First-principles data

The Bi(Se) defect in monoclinic YBiSe₃ (space group P2₁/m) (2e site (0.75, 0.25, -0.02)) was studied in r2SCAN+rVV10 with HSE06 band edges (remark: further charges may be stable), where its no. of unpaired electrons for defect charge +3 equals 0.00, its no. of unpaired electrons for defect charge 0 equals 1 and its no. of unpaired electrons for defect charge -1 equals 0.00. The O(N) defect in triclinic C₁₁H₁₀Cu₂I₂N₂S (space group P1̄) (2i site, fractional coordinates 0.13, 0.42, 0.38, in equilibrium with the competing phases the host would decompose into) was studied in r2SCAN+rVV10 with HSE06 band edges (remark: further charges may be stable), where its E_f(q = 0, EF = E_VBM) equals 1.78 eV and its E_f(q = -1, EF = E_VBM) equals 4.48 eV. Within r²SCAN, the (101̄1) surface plane of hexagonal La₇Pt₃ (space group P6₃mc) (La (out of 3 La) termination above La₃Pt₂ and, on the other side, Pt termination above 2 La (out of 3 La) and 2 La) is found to have a surface energy γ̄ (mean of top and bottom surfaces) of 0.91 J/m² and a mean surface stress (fxx + fyy)/2 (tension positive) of 0.7 N/m. Within r2SCAN+rVV10 with HSE06 band edges, the Ba(Cs) defect in vacancy-ordered double perovskite Cs₂TeI₆ (remark: further charges may be stable) is found to have a PL FWHM (300 K, hole capture, initial charge 0) of 0.41 eV. A random solid solution of SnO₀.₅₁₃S₁.₄₈₇ (space group P3̄m1) was studied in r2SCAN+rVV10, where its ⟨dNN(Sn–S)⟩ equals 2.55 Å and its ⟨dNN(Sn–O)⟩ equals 2.14 Å. N on O's site in MgSiO3 (space group Pbca) (site 8c at 0.17 0.2 0.72) was studied in r2SCAN with HSE06 band edges (remark: further charges may be stable), where its (-/0) CTL above the VBM equals 2.83 eV and its (-/0) CTL below the CBM equals 3.94 eV. The Oᵢ defect in Dion–Jacobson layered perovskite CsBa₂Ta₃O₁₀ was studied in r2SCAN with HSE06 band edges, where its no. of unpaired electrons for defect charge +2 equals 2, its no. of unpaired electrons for defect charge +1 equals 1, its no. of unpaired electrons for defect charge 0 equals 0.00 and its no. of unpaired electrons for defect charge -2 equals 0.00. The Zr(Y) defect in orthorhombic Y₃GaS₆ (space group Cmc2₁) (lattice site 4a (0 0.1 0), growth environment most favourable for its incorporation) was studied in r2SCAN with HSE06 band edges, where its defect formation energy with EF halfway between the VBM and CBM equals 0.05 eV. Within r2SCAN with HSE06 band edges, the Mg(Na) defect in monoclinic Na₃BP₂ (space group P2₁/c) (4e site (0.26, 0.71, 0.18)) (remark: further charges may be stable) is found to have a no. of unpaired electrons for defect charge +1 of 0.00 and a no. of unpaired electrons for defect charge 0 of 1. rhombohedral TeS₂ (space group R3̄m) was studied in r2SCAN+rVV10, where its monolayer ionization potential equals 6.21 eV, its monolayer electron affinity χ equals 5.45 eV, its layer height h from lowest to highest nucleus equals 3.09 Å, its single-layer strain on separation from the parent crystal equals -0.2 %, its centre-to-centre layer separation in the crystal equals 6.00 Å and its closest interlayer contact distance equals 3.64 Å. The (010) surface plane of triclinic V₂S₃ (space group P1̄) (VS₂ termination above V₂S₂) was studied in r²SCAN, where its E_surf equals 0.76 J/m². Within r2SCAN+U, the neutral V(Mg) defect in rhombohedral MgNi₄O₈ (space group R3̄m) (magnesium-rich environment) is found to have an E_f of 8.54 eV. Ba6Hf5S16 (space group I4/mmm) was studied in r2SCAN+rVV10, where its energy above the convex hull equals 17 meV/atom, its cohesion energy equals 5.73 eV atom⁻¹, its crystallographic density Dx equals 5.42 g/cm3 and its formation energy with SOC equals -2.171 eV atom⁻¹. Within r2SCAN with HSE06 band edges, the Gaᵢ defect in monoclinic Ga₄TiO₈ (space group C2/m) (remark: further charges may be stable) is found to have a PL FWHM (300 K, hole capture, initial charge +1) of 0.66 eV. Within r²SCAN, the (001) surface of SrRhGeN (space group P4/nmm) (ending in SrN over Ge) is found to have an E_surf of 0.80 J/m². The (102̄) surface plane of monoclinic BaCaVO(PO₄)₂ (space group P2₁/c) (Ba termination above O, from the bulk band edges) was studied in HSE, where its EA equals 1.60 eV. Within r2SCAN with HSE06 band edges, Ni on In's site in In(SeO3)(OH) (space group P-1) (site 2i at 0.11 0.02 0.19, in the growth that favours it most) (remark: further charges may be stable) is found to have a defect formation energy with EF halfway between the VBM and CBM of 0.54 eV. Se on Zn's site in HgZn2Se3 (space group Cc) (site 4a at 0.0 0.42 0.0) was studied in r2SCAN+rVV10 with HSE06 band edges, where its (+/2+) CTL above the VBM equals 0.18 eV, its (+/2+) CTL below the CBM equals 1.25 eV, its (0/+) CTL above the VBM equals 0.54 eV, its (0/+) CTL below the CBM equals 0.90 eV, its (2-/0) CTL above the VBM equals 1.32 eV and its (2-/0) CTL below the CBM equals 0.11 eV. Within r²SCAN, the neutral V(Ag) defect in rhombohedral Ag₃AsS₃ (space group R3c) (silver-rich environment) is found to have an E_f of 0.31 eV. Within r²SCAN, a neutral Ge vacancy in Sr5Ge3 (space group I4/mcm) (site 8h at 0.39 0.89 0, Ge-rich) is found to have an E_f of 1.90 eV. The (110) surface plane of monoclinic Cu₂HgSiTe₂Se₂ (space group C2) (half a plane of Hg termination above Te, from the bulk band edges) was studied in HSE, where its E_vac − E_VBM equals 4.99 eV. Within r²SCAN, the (010) surface of Ca8In3 (space group P-1) (ending in half a plane of Ca2In over Ca) is found to have a vacuum work function of 3.02 eV. rhombohedral Ni₃Tl₂S₂ (space group R3̄m) was studied in r²SCAN, where its distance between the nearest nickel and sulfur atoms equals 2.15 Å and its distance between the nearest nickel and thallium atoms equals 2.74 Å. The (110) surface of PrFeGe3 (space group I4mm) (ending in half a plane of Ge over PrFeGe) was studied in r²SCAN, where its isotropic surface stress f (tensile positive) equals 0.4 N/m.